Calculated properties

When C as a dilute alloying solute in MoB3 (R-3m) is calculated with DFT-r2SCAN, the B-site substitutional solution enthalpy of C is 1.27 eV, the solution energy of C on the B site at saturation is 1.96 eV and the C_B defect relaxation volume ΔV_rel is -1.8 Å^3.